Simulation summary

Task: estimate the PBE result for Pd2TbGe in Pnma.
Answer: formation energy -0.91 eV per atom